Computed values

According to rev-vdW-DF2 in Quantum ESPRESSO on VASP's geometries, a bilayer of WSSe (S-W-Se from the bottom) on MoSe2 midway between AbA BcB and AbA CaC stacking (sites lettered from the bottom, anions in capitals, strained to a common lattice) (remark: not checked against measurements; sensitive to the choice of valence shells) has a ΔE relative to AbA BcB stacking of 17.80 meV per unit cell.

At the HSE06-D3(BJ) on r2SCAN+rVV10 geometries level, a bilayer of WSSe (S-W-Se from the bottom) in AbA CaC stacking (atomic planes listed from the bottom, A/B/C for anions and a/b/c for cations) (remark: not checked against measurements; sensitive to the layer spacing, which this method didn't relax) shows a ΔE relative to AbA BcB stacking of 10.98 meV per unit cell.

At the r2SCAN+rVV10 level, a parallel bilayer of MoS2 with its upper layer shifted 1/6 of the cell's long diagonal from AbA AbA stacking (at -1% biaxial strain, sites lettered from the bottom, anions in capitals, AbA BcB is at 1/3) (remark: not checked against measurements) shows a ΔE relative to AbA BcB stacking of 41.46 meV per unit cell, an interlayer distance between facing atomic planes of 3.462 Å and a Δφ (electrostatic potential in vacuum, above minus below) of -8.7 mV.

At the HSE06-D3(BJ) on r2SCAN+rVV10 geometries level, parallel-stacked bilayer WS2 in AbA AbA registry (in-plane lattice strained +4% along both axes, site letters run upward, cations lowercase and anions uppercase) (remark: not checked against measurements; sensitive to the layer spacing, which this method didn't relax) shows a ΔE relative to AbA BcB stacking of 131.33 meV per unit cell.

According to HSE06-D3(BJ) on r2SCAN+rVV10 geometries, parallel-stacked bilayer MoSe2 in AbA AbA registry (in-plane lattice strained -1% along both axes, site letters run upward, cations lowercase and anions uppercase) (remark: not checked against measurements; sensitive to the layer spacing, which this method didn't relax) has a ΔE relative to AbA BcB stacking of 133.42 meV per unit cell.

According to r2SCAN+rVV10, an AbA-CaC-stacked bilayer of Janus H-WSTe (Te-W-S, bottom to top) on MoSe2 (site order bottom to top, uppercase = anion, coherently strained layers) (remark: not checked against measurements) has a ΔE relative to AbA BcB stacking of -8.06 meV per unit cell, an interlayer distance between facing atomic planes of 3.448 Å, a Δφ (electrostatic potential in vacuum, above minus below) of -1286.1 mV, an interlayer shear mode (SM) frequency for rigid layers of 15.5 cm-1, a layer-breathing mode (LBM) frequency for rigid layers of 26.2 cm-1 and a net electron gain of the top layer from the bottom layer of -6.05 ×10¹² cm⁻².

According to optB86b-vdW, a bilayer of WSSe (S-W-Se from the bottom) on MoSSe (S-Mo-Se from the bottom) in AbA CaC stacking (site order bottom to top, uppercase = anion, coherently strained layers) (remark: not checked against measurements; sensitive to the choice of valence shells) has a ΔE relative to AbA BcB stacking of 6.13 meV per unit cell and an interlayer distance between facing atomic planes of 3.143 Å.

At the r2SCAN+rVV10 level, an AbA CaC-stacked van der Waals heterostructure of monolayer WSSe (Se-W-S, Se side down) on monolayer WSe2 (site order bottom to top, uppercase = anion, coherently strained layers) (remark: not checked against measurements) shows a ΔE relative to AbA BcB stacking of -0.05 meV per unit cell, an interlayer distance between facing atomic planes of 3.311 Å, a Δφ (electrostatic potential in vacuum, above minus below) of -661.7 mV, an interlayer shear mode (SM) frequency for rigid layers of 14.0 cm-1, a layer-breathing mode (LBM) frequency for rigid layers of 25.1 cm-1 and a net electron gain of the top layer from the bottom layer of -1.29 ×10¹² cm⁻².